Compound  Space group  Case  Theory  Remark  Result
TaSe4  P4/mcc  -  DFT (PBEsol)  -  density of states within about 0.4 eV of the Fermi energy 0.272 states/eV per atom
Ge2Se3S  P1  -  DFT-LDA  doubtful: it includes the strain energy of another functional's geometry  E_mix (ref. GeSe₂ and GeS₂, both Fdd2) -1.602 meV per atom
SrCd₂As₂  #164  neutral Cuᵢ center, under +1.2% of biaxial strain in the (0001) plane (on the ordered crystal's own axes), 30-atom cell  DFT (PBEsol)  -  theoretical E_LUMO − E_HOMO 0.000 eV
In3Sb3SeTe8  Cm  -  PBE+D3(BJ)  -  average bond length from Te to its 3 closest atoms 3.007 Å